rhombohedral C1 S1 Y2 [R-3m, no. 166] by r2SCAN+rVV10 -> phonon mean-free-path at a normalised accumulated thermal conductivity of 0.5 at 300 K (Peierls–Boltzmann equation, r²SCAN) 35.2 nm, four-phonon scattering rate of heat-carrying phonons normalized to their total rate at 300 K (Boltzmann equation, r2SCAN functional) 5.2 %